Computed values

* rhombohedral Mn3Fe5O12 [R-3, rhombohedral]: r²SCAN+U maximum local moment m_max 3.98 Bohr magnetons, saturation magnetisation μ_0M_s 0.00 T, E(lowest non-FM order) − E(FM) -85 meV per magnetic atom
* orthorhombic MnZn3 [Pnma, orthorhombic]: r2SCAN maximum local moment m_max 3.71 Bohr magnetons, saturation magnetisation μ_0M_s 0.00 T, abs((N_↑ − N_↓)/(N_↑ + N_↓)) at EF 0.00 %, E(lowest non-FM order) − E(FM) -59 meV per magnetic atom; vs experiment: MnZn3 (α): ordered moment = 2.5 μB (for Mn, neutron diffraction)
* orthorhombic Re3CoIr [Cmcm, orthorhombic]: r2SCAN maximum local moment m_max 1.48 Bohr magnetons, saturation magnetisation μ_0M_s 0.00 T, abs((N_↑ − N_↓)/(N_↑ + N_↓)) at EF 0.00 %, E(lowest non-FM order) − E(FM) -107 meV per magnetic atom
* rhombohedral NbSi2AsP3 [R3m, rhombohedral]: r²SCAN+rVV10 (remark: the magnetic order is undecided) maximum local moment m_max 0.36 Bohr magnetons, saturation magnetisation μ_0M_s 0.06 T, abs((N_↑ − N_↓)/(N_↑ + N_↓)) at EF 43 %, E(lowest non-FM order) − E(FM) 2 meV per magnetic atom
* triclinic TlBiNiMnO6 [P-1, triclinic]: r²SCAN+U maximum local moment m_max 2.73 Bohr magnetons, saturation magnetisation μ_0M_s 0.52 T, E(lowest non-FM order) − E(FM) 17 meV per magnetic atom
* orthorhombic cesium ferrate(VI) [Pnma, orthorhombic]: r²SCAN+U (remark: the magnetic order is undecided) maximum local moment m_max 1.43 Bohr magnetons, saturation magnetisation μ_0M_s 0.16 T, E(lowest non-FM order) − E(FM) 0.0 meV per magnetic atom
* hexagonal Ba3Ni2 [P-6m2, hexagonal]: r2SCAN maximum local moment m_max 0.44 Bohr magnetons, saturation magnetisation μ_0M_s 0.08 T, abs((N_↑ − N_↓)/(N_↑ + N_↓)) at EF 21 %, E(lowest non-FM order) − E(FM) 15 meV per magnetic atom
* monoclinic Ag5Mn4Ga5CrTe15 [Cm, monoclinic]: HSE06 maximum local moment m_max 4.45 Bohr magnetons, saturation magnetisation μ_0M_s 0.05 T, E(lowest non-FM order) − E(FM) -24 meV per magnetic atom
* monoclinic Cs4FeRuO6 [P2/c, monoclinic]: r²SCAN+U (remark: the magnetic order is undecided) maximum local moment m_max 3.71 Bohr magnetons, saturation magnetisation μ_0M_s 0.00 T, E(lowest non-FM order) − E(FM) -11 meV per magnetic atom
* tetragonal GeMo2O6 [P42/mnm, tetragonal]: r²SCAN+rVV10 maximum local moment m_max 0.47 Bohr magnetons, saturation magnetisation μ_0M_s 0.00 T, abs((N_↑ − N_↓)/(N_↑ + N_↓)) at EF 0.00 %, E(lowest non-FM order) − E(FM) -24 meV per magnetic atom
* tetragonal Sr2Ti2O5 [P4/mmm, tetragonal]: r2SCAN (remark: the magnetic order is undecided) maximum local moment m_max 0.20 Bohr magnetons, saturation magnetisation μ_0M_s 0.04 T, abs((N_↑ − N_↓)/(N_↑ + N_↓)) at EF 55 %, E(lowest non-FM order) − E(FM) 2 meV per magnetic atom
* cubic MnCoNi6 [Fm-3m, cubic]: r2SCAN maximum local moment m_max 3.50 Bohr magnetons, saturation magnetisation μ_0M_s 1.31 T, abs((N_↑ − N_↓)/(N_↑ + N_↓)) at EF 64 %, E(lowest non-FM order) − E(FM) 24 meV per magnetic atom